Calculated properties

Calculations on triclinic NbSiO4 (P1, No. 1) with r²SCAN yield a density of 3.74 g/cm3, an energy relative to the most stable decomposition products of 38 meV atom⁻¹, an E_coh of 6.61 eV atom⁻¹ and a density of states at the Fermi energy of 0.06 per eV per atom.

With r²SCAN+rVV10, we obtain for monoclinic Ni2Sb2Te5 (Cm, No. 8) a density of 7.24 g/cm3, an energy relative to the most stable decomposition products of 55 meV atom⁻¹, an E_coh of 3.26 eV atom⁻¹ and a density of states at the Fermi energy of 0.39 per eV per atom.